Ti4AgC3 (space group P63/mmc), boron on the carbon site (site 2 of 2), 5.56% B doping; GGA-PBEsol; average DOS within approximately ±0.4 eV of the Fermi level 0.472 states/eV per atom